Crystal & Symmetry & Theory & Result \\
\hline
tetragonal NaMg$_{2}$AlSe$_{4}$ & I-42m, No. 121 & DFT (PBEsol) & isotropic shear modulus μ (Hill approximation) 11.37 GPa; Young's modulus (Voigt–Reuss–Hill average) 31.07 GPa; elastic constant C$_{11}$ 66.22 GPa; elastic constant C$_{12}$ 35.15 GPa; elastic constant C$_{13}$ 37.33 GPa \\
rhombohedral ordered Cd$_{0.25}$Zn$_{0.75}$O & R-3m, No. 166 & PET-OMat-S (machine-learned potential) & isotropic shear modulus μ (Hill approximation) 51.12 GPa; Young's modulus (Voigt–Reuss–Hill average) 137.8 GPa; elastic constant C$_{11}$ 224.5 GPa; elastic constant C$_{12}$ 122.0 GPa; elastic constant C$_{13}$ 104.1 GPa; elastic constant C$_{33}$ 246.7 GPa \\
orthorhombic ordered Hf$_{0.5}$Ti$_{0.5}$B$_{2}$ & Pmmm, No. 47 & SevenNet-l3i5 (machine-learned potential) & isotropic shear modulus μ (Hill approximation) 164.5 GPa; Young's modulus (Voigt–Reuss–Hill average) 405.9 GPa; Poisson's ratio (Hill) 0.233; polycrystalline longitudinal sound velocity 7.691 km/s; polycrystalline shear wave velocity 4.536 km/s; Debye temperature Θ$_{D}$ from the average sound velocity 710.8 K \\
AgCuTl2S4 & I-42m & SevenNet-l3i5 (machine-learned potential) & isotropic shear modulus μ (Hill approximation) 13.22 GPa; Young's modulus (Voigt–Reuss–Hill average) 36.48 GPa; elastic constant C$_{11}$ 64.06 GPa; elastic constant C$_{12}$ 46.25 GPa; elastic constant C$_{13}$ 44.14 GPa; elastic constant C$_{33}$ 57.95 GPa \\